compound & symmetry & system & theory & remark & segregation energy per Pd atom from the bulk to the relaxed fracture surface (negative for an embrittler) [eV] & relative shift of the relaxed separation work from the pure-crystal value [%] \\
\hline
iridium (Ir) & Fm$\bar{3}$m, no. 225 & decohesion at a (111) layer of palladium atoms substituting for iridium, 3.91 Pd per nm² or 1 per 4 primitive cells of the plane, neutral cell, cut between atomic planes 2.22 Å apart & r²SCAN & this method missed its lab check & -0.55 & -6.8 \\